Computed values

compound & case & theory & remark & energy with the rutile phase taken as zero [meV per formula unit] \\
\hline
anatase TiO2 with 1 S for O in 16 formula units & stress-free & DFT (LDA) & the same calculation in r2SCAN+rVV10 missed its lab check; the rutile cell can't hold a distortion that may lower it; these methods wrongly put other TiO2 phases below rutile & -26.8 \\